{"formula": "a-InGaZnO4 cooled at a rate of 3 × 10¹² K/s", "case": "O atom (bonded to 2 In, 1 Ga and 1 Zn; 3.10 Å from the defect) at an O vacancy (charge 0; the missing O was bonded to 1 In, 1 Ga and 1 Zn; nearest metals Ga at 1.5 Å, Zn at 1.8 Å, In at 1.8 Å, In at 3.4 Å and Zn at 3.4 Å)", "xc": "r2SCAN", "remark": "such values missed their lab check; a learned potential made the glass", "C_Q(¹⁷O) [MHz]": -2.78, "electric-field-gradient (EFG) asymmetry η": 0.80}